amorphous InGaZnO4 (quenching rate = 270 K/ps) with one O atom replaced by F, E_F = E_C, with ½F2 and ½O2 as reference states | HISS (remark: a learned potential made the glass; not checked against measurements; some of its traps are shallow in r2SCAN, and may ionise in a larger cell) | standard deviation of the site-dependent formation energy for the charge state q = -1: 0.50 eV
oxygen vacancy in amorphous indium–gallium oxide (In:Ga atomic ratio 1:1), E_F at the CBM, referenced to ½O2 | DD-PBE0 (remark: a learned potential made the glass; not checked against measurements; some of its traps are shallow in r2SCAN, and may ionise in a larger cell) | standard deviation of the site-dependent formation energy for the charge state q = 0: 0.48 eV
F on O's site in amorphous In-Ga-Zn oxide (In:Ga:Zn = 2:1:1), Fermi level at the conduction band minimum, against ½F2 and ½O2 | HSE06 (relaxed in HSE06) (remark: a learned potential made the glass; not checked against measurements; some sites trap no further electrons) | standard deviation of the site-dependent formation energy for the charge state q = +1: 0.39 eV